First-principles data

Fe-Co-Pd-Ni compound FeCoPdNi (Pmmm), -1.5% (100) biaxial strain by DFT (PBEsol) -> volume per atom 11.6 Å^3/atom
yttrium bismuth oxide (Y₂BiO₂) (I4/mmm) by DFT (PBEsol) -> volume per atom 19.7 Å^3/atom
Na8Cu3Mn2O10 (Cm) by PBE+U -> volume per atom 13.9 Å^3/atom
vanadium cobalt nickel silicide (VCo₂NiSi₂) (Pmn2₁) by SevenNet-l3i5 (machine-learned potential) -> volume per atom 11.7 Å^3/atom